1. one Hf adatom at the triangular-microfaceted B step of the Rh(111) surface: DFT (PBEsol) (remark: the same calculation in r2SCAN+rVV10 missed its lab check on barriers) hop barrier on the terrace at the top of the step 0.318 eV, hopping activation energy along the base of the step 0.414 eV, step-descent barrier by hopping, from the upper step edge 1.097 eV, Ehrlich–Schwöbel barrier via hopping (saddle-point energy at the step minus that on the terrace) 0.917 eV, exchange barrier for interlayer transport down the step, measured from the upper-edge site 0.329 eV, Ehrlich–Schwöbel barrier via atomic exchange (saddle-point energy at the step minus that on the terrace) 0.149 eV